DFT results

* t-ZrO₂ (101) slab in vacuum (P42/nmc, 6 cation layers), indices referred to a 3.6 × 3.6 × 5.2 Å cell, clean surfaces, 1 Sr substituting for Zr and 1 O vacancy per 45 Å² surface cell, dopants in the top cation layer: r2SCAN on r2SCAN+rVV10 geometries (remark: the same calculation in r2SCAN+rVV10 missed its lab check; the doped film is only metastable with the dopants in the middle) segregation energy from the film's middle (negative if favorable) -1.883 eV per Sr
* isolated slab with 6 metal-atom layers built from bulk ferroelectric Pca21 Hf₀.₅Zr₀.₅O₂ in the (100) orientation, polar axis c, Hf and Zr in alternate planes, 1×2 cell, bare, doped with 1 Sr for Hf and 1 O vacancy per 51 Å² cell, dopants in the outermost cation layer at the face with the lower vacuum level before doping: r2SCAN+rVV10 (remark: this method missed its lab check) segregation energy from the film's middle (negative if favorable) -2.062 eV per Sr